First-principles data

With r2SCAN, we obtain for La2MgGe2 (P4/mbm) a total magnetic moment per atom of 0.0 μ_B/atom. Calculations on Sr2ZnSb2 (Pmmn) with r2SCAN yield a formation energy from the elements of -1.0 eV atom⁻¹. With r2SCAN, we obtain for double perovskite strontium copper tungstate a density ρ of 6.94 g/cm3 and a cohesive energy of 5.76 eV atom⁻¹. Calculations on V3S (I-42m) with r2SCAN yield a calculated band-gap energy of 0.0 eV. With r2SCAN, we obtain for Mn2Fe2RhZn (P4/nmm) a volume of 13 Å3/atom. Calculations on Ta4VB5 (Cmcm) with PBE yield a calculated band-gap energy of 0.0 eV. With HSE06, we obtain for Cs2TlF5 (Cmcm) a calculated Eg^dir of 5.11 eV. With r2SCAN, we obtain for Li4BeZnGe2 (P-6m2) a calculated band-gap energy of 0.0 eV. With PBEsol, we obtain for Cu3SnS5 (R3m) a total magnetic moment per atom of 0.0 μ_B/atom. With PBE0, we obtain for K2LiInF6 (P-3m1) a total magnetic moment per atom of 0.0 μ_B/atom. Calculations on BeCN2 (I-43m) with PBE yield a volume of 17 Å3/atom. With r2SCAN, we obtain for RbPt2Ge2 (I4/mmm) a volume of 24 Å3/atom. With r2SCAN+rVV10, we obtain for Si4C12ClF15 (P3) a calculated band-gap energy of 0.1 eV. With an optimally tuned hybrid (PBE-based, with a spin-orbit correction), we obtain for magnesium indium selenide (MgIn2Se4) (Fd-3m) a calculated smallest vertical gap minus fundamental gap at the optimally tuned hybrid level of 0.00 eV. Calculations on RbLaOsO4 (P4/nmm) with r2SCAN yield a density ρ of 7.38 g/cm3, a cohesive energy of 5.55 eV atom⁻¹ and a DOS at EF of 0.29 per eV per atom. Calculations on BaSi2As2 (P42mc) with r2SCAN+rVV10 yield a volume of 25 Å3/atom. With r2SCAN, we obtain for Ba3Au (P63/mcm) a calculated band-gap energy of 0.0 eV. With r2SCAN, we obtain for YNi4As2 (P42/mnm) a volume of 14 Å3/atom. Calculations on LiCeRu (Pnma) with r2SCAN yield a formation energy from the elements of -0.2 eV atom⁻¹. Calculations on Tl2Au4Se3 (Pmmn) with PBE yield a volume of 28 Å3/atom. Calculations on Na2H2S3O10F2 (C2) with an optimally tuned hybrid yield a calculated band-gap energy of 11.0 eV. Calculations on ordered Cs0.5Rb0.5PdCl3 (Fm-3m) with r2SCAN+rVV10 yield a total magnetic moment per atom of 0.0 μ_B/atom. With PBE linear response, we obtain for Ba6Fe3Ge5Te5 (R-3m) (transition: Curie) a θCW (linear response) of 1097 K and a magnon band width W_mag (linear-response method) of 544 meV. Calculations on BaCdCo2O5 (P4/mmm) with r2SCAN+U+rVV10 yield a formation energy from the elements of -1.5 eV atom⁻¹. With r2SCANh, we obtain for CsFeO2 (Ima2) a r2SCANh band gap of 4.28 eV and a r²SCANh direct–fundamental gap difference of 0.06 eV. Calculations on Sr2MnInO5 (Ima2) with r2SCAN+U yield a degree of spin polarisation of a current flowing in the best direction of 0.0 %, a maximum altermagnetic spin splitting of 0.00 eV, a mean altermagnetic spin-splitting energy ⟨ΔE⟩ of 0.000 eV and an energy gain of the most stable altermagnetic configuration over the lowest non-altermagnetic one of -69.6 meV per magnetic atom. Calculations on lithium perchlorate (LiClO4) (Cmcm) with HSE06 yield a calculated Eg^dir of 7.98 eV. Calculations on TiNi2Be3 (P6/mmm) (no spin) with r2SCAN yield a compression modulus of 169 GPa. Calculations on Tl4HgTe2Se (Iba2) with r2SCAN+rVV10 yield a compression modulus of 26 GPa. Calculations on CuFeF6 (P21/c) with r2SCAN yield a total magnetic moment per atom of 0.0 μ_B/atom. Calculations on ordered CsHg0.5Cd0.5F3 (Fm-3m) with r2SCAN yield a density ρ of 6.19 g/cm3, an E_hull (compound itself excluded from the hull) of 1 meV atom⁻¹ and a cohesive energy of 3.28 eV atom⁻¹. With r2SCAN, we obtain for Ra3SrTh2O8 (Cm) a volume of 20 Å3/atom.